DFT results

At the WC level, hcp La ((10-10)-plane biaxial strain: -1.5%) shows an average DOS within approximately ±0.2 eV of the Fermi level of 1.826 states/eV per atom.
At the PBEsol level, AgCuAl3 (P3m1) shows a wavenumber of the lowest-lying optical phonon at the Brillouin zone centre (negative if imaginary) of 94.54 cm⁻¹, a phonon resistivity ρph perpendicular to c at room temperature of 11.20 uOhm cm, a phonon-limited electrical resistivity ρc at room temperature of 13.80 uOhm cm, an electron-phonon coupling constant λ of 0.364 and an electron mean free path at room temperature of 12.01 nm.
At the r²SCAN level, NaZnSb (P4/nmm) shows a calculated bandgap energy of 0.00 eV.
At the PBEsol level, rock-salt LiCl (Fm-3m) shows a cell length a of 5.061 angstrom, a D_calc of 2.172 g/cm^3, a ⟨dNN⟩ of 2.530 angstrom, a shortest bond length from Cl to its first coordination sphere of 2.530 angstrom and a maximum first-shell Cl–neighbour separation r_max of 2.530 angstrom. When it is measured, a = 5.06 Å (fcc, 0 K, extrapolated from room temperature to static limit, zero-point motion removed) and the density is 2.07 g/cm³ (rock-salt).